DFT results

| crystal | system | method | remark | result |
|---|---|---|---|---|
| amorphous InGaZnO4 generated with a cooling rate of 3 K/ps | O atom (bonded to 2 In and 1 Ga; 3.89 Å from the defect) at interstitial H (charge +1; as a hydroxyl; nearest metals Zn at 2.4 Å, In at 2.6 Å, In at 2.7 Å, In at 2.8 Å and In at 2.8 Å) | LAK on r2SCAN geometries | such values missed their lab check; a learned potential made the glass | quadrupole coupling C_Q of ¹⁷O 5.25 MHz |
| methylated a-SiO2 slab modeling SiOCH, bearing 2.8 Si-CH3 groups and 1.4 OH groups per nm² | triisobutylaluminium adsorbed, A = 1.45 nm², P = 10 Pa | transition-state theory on rev-vdW-DF2//r2SCAN+rVV10 | not checked against measurements; crowded by its periodic images; one patch of a glass that a learned potential made; the slab may have a lower form | log10 of the equilibrium fractional coverage by the intact molecule, ignoring reactions (250 °C) -5.6 |